* Be2Ge2As3P (C2), (100) surface, ending in half a plane of As over BeGe, from the bulk band edges: HSE06 electron affinity 4.23 eV
* O8PbZr3(001) surface (I-42m), top layer 2 O, then 2 Zr, from the bulk band edges: r²SCAN electron affinity 5.38 eV
* Ag2SiO3 (P212121), (011) surface, ending in half a plane of Ag over Ag, from the bulk band edges: HSE06 electron affinity 4.03 eV
* AuK2Sb(310) surface (Cmcm), top layer a half-occupied layer of K, then Sb, a half-occupied layer of K and 2 Au, from the bulk band edges: r2SCAN+rVV10 electron affinity 1.02 eV
* As4Be2GeSi(001) surface (I-4), top layer a half-occupied layer of As, then BeGe, from the bulk band edges: r²SCAN electron affinity 4.52 eV
* F7LaTi(10-1) surface (P2_1/c), top layer La, then 2 F, from the bulk band edges: r²SCAN electron affinity 4.54 eV
* O6RuSr4(01-12) surface (R-3c), top layer O, then Sr, from the bulk band edges: HSE06 electron affinity 2.92 eV
* CaFe2O14P4(112) surface (P-1), top layer O, then O and O, from the bulk band edges: r2SCAN+U electron affinity 6.39 eV
* copper iron sulfide(101) surface (I-42d), top layer Cu, then S and Cu, from the bulk band edges: HSE06 electron affinity 4.78 eV
* CaF4Zn(112) surface (I4_1/a), top layer F, then 2 F, from the bulk band edges: r²SCAN electron affinity 3.09 eV
* BeCd4Se5(132) surface (I-4), top layer Se, then Cd4BeSe3, from the bulk band edges: HSE06 electron affinity 4.34 eV
* Cu2GeS2Se2Zn(010) surface (Fmm2), top layer ZnGeS2, then Cu2Se2, from the bulk band edges: r²SCAN electron affinity 4.99 eV